Simulation summary

RuAl(110) surface carrying 12.0 adsorbed sulfur atoms per nm², with no adsorbates beforehand, removal of one surface atom as Ru(g), surface area of 1.00 nm² per cell | r2SCAN+rVV10 (remark: not checked against measurements; a rebuilt layer, which a real surface needn't reach; an upper bound; r2SCAN+rVV10's magnetism here may be an artefact) | energy required for removal at the least strongly held site found, any ligands being taken from the surface: 6.79 eV
F/Mo(110) with 3.6 F atoms nm⁻² adsorbed on the originally clean surface, removal of one surface atom as Mo(g), surface area of 0.84 nm² per cell | RPBE//r2SCAN+rVV10 (remark: not checked against measurements; an upper bound) | energy required for removal at the least strongly held site found, any ligands being taken from the surface: 6.49 eV
rearranged form of α-cristobalite SiO2(101) with NH2, after replacing 4.9 NH2 per nm² by Cl, removal of one surface atom as SiCl4(g), surface area of 1.63 nm² per cell | HSE06//r2SCAN+rVV10 (remark: not checked against measurements; an upper bound; the surface is metastable, as it has a lower form) | energy required for removal at the least strongly held site found, any ligands being taken from the surface: 12.77 eV
initially bare Ru(0001), after adsorbing 11.9 F per nm², removal of one surface atom as RuF(g), 0.76 nm² cell | RPBE//r2SCAN+rVV10 (remark: not checked against measurements; an upper bound) | energy required for removal at the least strongly held site found, any ligands being taken from the surface: 5.47 eV
bare Rh(111), removal of one surface atom as Rh(g), 0.75 nm² cell | r2SCAN+rVV10 (remark: not checked against measurements; an upper bound; its electronic state is in doubt; r2SCAN+rVV10's magnetism here may be an artefact) | energy required for removal at the least strongly held site found, any ligands being taken from the surface: 7.18 eV
silicon (110), monolayer hydrogen-terminated (one H per top Si atom), after 9.6 H per nm² are replaced by bromine, removal of one surface atom as SiBr(g), surface area of 1.25 nm² per cell | rev-vdW-DF2//r2SCAN+rVV10 (remark: not checked against measurements; a rebuilt layer, which a real surface needn't reach; an upper bound) | energy required for removal at the least strongly held site found, any ligands being taken from the surface: 4.80 eV
GaN(10-10) surface carrying 6.1 adsorbed fluorine atoms per nm², with no adsorbates beforehand, removal of one surface atom as GaF3(g), surface area of 0.99 nm² per cell | RPBE//r2SCAN+rVV10 (remark: not checked against measurements; a rebuilt layer, which a real surface needn't reach; an upper bound) | energy required for removal at the least strongly held site found, any ligands being taken from the surface: 2.32 eV
clean p(2×2)-reconstructed Ge(100) surface with asymmetric (buckled) dimers after uptake of 3.1 Br atoms/nm², removal of one surface atom as GeBr(g), surface area of 1.28 nm² per cell | rev-vdW-DF2//r2SCAN+rVV10 (remark: not checked against measurements; an upper bound) | energy required for removal at the least strongly held site found, any ligands being taken from the surface: 3.67 eV
initially bare Cu(110), after adsorbing 8.4 Br per nm², removal of one surface atom as Cu(g), 0.72 nm² cell | r2SCAN+rVV10 (remark: not checked against measurements; an upper bound) | energy required for removal at the least strongly held site found, any ligands being taken from the surface: 4.21 eV
formerly bare TiN(100) after exchanging 1.4 N per nm² for F at 3 F per N, removal of one surface atom as NF3(g), surface area of 0.71 nm² per cell | rev-vdW-DF2//r2SCAN+rVV10 (remark: not checked against measurements; an upper bound) | energy required for removal at the least strongly held site found, any ligands being taken from the surface: 15.30 eV
initially bare MgO(100), after adsorbing 5.7 HF per nm², removal of one surface atom as H2O(g), 1.41 nm² cell | RPBE//r2SCAN+rVV10 (remark: not checked against measurements; a rebuilt layer, which a real surface needn't reach; an upper bound) | energy required for removal at the least strongly held site found, any ligands being taken from the surface: 2.78 eV
initially bare cubic TaN(100), after replacing 2.6 N per nm² by O, removal of one surface atom as TaO(g), surface area of 0.77 nm² per cell | RPBE//r2SCAN+rVV10 (remark: not checked against measurements; a rebuilt layer, which a real surface needn't reach; an upper bound; r2SCAN+rVV10's magnetism here may be an artefact; the starting surface has a lower form) | energy required for removal at the least strongly held site found, any ligands being taken from the surface: 5.57 eV
initially bare Pt(111), after adsorbing 11.2 I per nm², removal of one surface atom as PtI4(g), 0.80 nm² cell | rev-vdW-DF2//r2SCAN+rVV10 (remark: not checked against measurements; a rebuilt layer, which a real surface needn't reach; an upper bound) | energy required for removal at the least strongly held site found, any ligands being taken from the surface: 2.40 eV
S/Ir(111) with 11.8 S atoms nm⁻² adsorbed on the originally clean surface, removal of one surface atom as Ir(g), surface area of 0.76 nm² per cell | RPBE//r2SCAN+rVV10 (remark: not checked against measurements; a rebuilt layer, which a real surface needn't reach; an upper bound) | energy required for removal at the least strongly held site found, any ligands being taken from the surface: 7.05 eV
β-Si₃N₄(0001) terminated by 6.0 OH and 6.0 NH per nm², after substitution of 6.0 OH per nm² by F, removal of one surface atom as SiF4(g), surface area of 1.50 nm² per cell | rev-vdW-DF2//r2SCAN+rVV10 (remark: not checked against measurements; an upper bound; the starting surface has a lower form) | energy required for removal at the least strongly held site found, any ligands being taken from the surface: 8.10 eV
initially bare rutile TiO2(110), after replacing 5.2 O per nm² by 2 Br each, removal of one surface atom as TiBr4(g), 1.15 nm² cell | rev-vdW-DF2//r2SCAN+rVV10 (remark: not checked against measurements; a rebuilt layer, which a real surface needn't reach; an upper bound; sensitive to the slab's thickness) | energy required for removal at the least strongly held site found, any ligands being taken from the surface: 1.54 eV
Br/Al(111) with 10.9 Br atoms nm⁻² adsorbed on the originally clean surface, removal of one surface atom as AlBr3(g), surface area of 0.83 nm² per cell | r2SCAN+rVV10 (remark: not checked against measurements; a rebuilt layer, which a real surface needn't reach; an upper bound) | energy required for removal at the least strongly held site found, any ligands being taken from the surface: 0.92 eV
Cl/W(110) with 3.5 Cl atoms nm⁻² adsorbed on the originally clean surface, removal of one surface atom as W(g), surface area of 0.85 nm² per cell | rev-vdW-DF2//r2SCAN+rVV10 (remark: not checked against measurements; an upper bound) | energy required for removal at the least strongly held site found, any ligands being taken from the surface: 9.76 eV
Si₀.₅Ge₀.₅(100)-(2×1) precovered with 1 ML H (one per dimer atom), after adsorptive uptake of 0.8 O/nm², removal of one surface atom as GeO(g), surface area of 1.23 nm² per cell | RPBE//r2SCAN+rVV10 (remark: not checked against measurements; a rebuilt layer, which a real surface needn't reach; an upper bound; one random arrangement of the alloy) | energy required for removal at the least strongly held site found, any ligands being taken from the surface: 3.11 eV
H/Ni(111) with 28.9 H atoms nm⁻² adsorbed on the originally clean surface, removal of one surface atom as Ni(g), surface area of 0.62 nm² per cell | rev-vdW-DF2//r2SCAN+rVV10 (remark: not checked against measurements; an upper bound; its electronic state is in doubt) | energy required for removal at the least strongly held site found, any ligands being taken from the surface: 5.67 eV
initially bare wurtzite ZnO(10-10), after replacing 6.0 O per nm² by 2 Cl each, removal of one surface atom as ZnCl2(g), 1.34 nm² cell | rev-vdW-DF2//r2SCAN+rVV10 (remark: not checked against measurements; an upper bound) | energy required for removal at the least strongly held site found, any ligands being taken from the surface: 2.29 eV
bromine-modified amorphous InGaZnO₄ (bare starting surface, 0.9 substitutions/nm², each replacing one O with 2 Br), removal of one surface atom as ZnBr2(g), surface area of 1.16 nm² per cell | RPBE//r2SCAN+rVV10 (remark: not checked against measurements; an upper bound; one patch of a glass that a learned potential made) | energy required for removal at the least strongly held site found, any ligands being taken from the surface: 2.76 eV
Cl/Ag(111) with 6.9 Cl atoms nm⁻² adsorbed on the originally clean surface, removal of one surface atom as AgCl(g), surface area of 0.86 nm² per cell | RPBE//r2SCAN+rVV10 (remark: not checked against measurements; an upper bound) | energy required for removal at the least strongly held site found, any ligands being taken from the surface: 0.81 eV
hydroxylated (001)-oriented monoclinic HfO₂ with 7.6 bridging OH nm⁻², plus 7.6 adsorbed HCl nm⁻², removal of one surface atom as H2O(g), surface area of 1.05 nm² per cell | HSE06//r2SCAN+rVV10 (remark: not checked against measurements; an upper bound) | energy required for removal at the least strongly held site found, any ligands being taken from the surface: 1.36 eV
AlN(10-10), with one NH2 on each top Al and one H on each top N, after replacing 6.5 NH2 per nm² by F, removal of one surface atom as AlF3(g), 0.93 nm² cell | HSE06//r2SCAN+rVV10 (remark: not checked against measurements; an upper bound) | energy required for removal at the least strongly held site found, any ligands being taken from the surface: 7.20 eV
reconstructed fluorinated (010) surface of β-Ga₂O₃, with F in terminal and bridging sites, following adsorption of 4.4 HF per nm², removal of one surface atom as H2O(g), surface area of 1.37 nm² per cell | HSE06//r2SCAN+rVV10 (remark: not checked against measurements; a rebuilt layer, which a real surface needn't reach; an upper bound) | energy required for removal at the least strongly held site found, any ligands being taken from the surface: 1.53 eV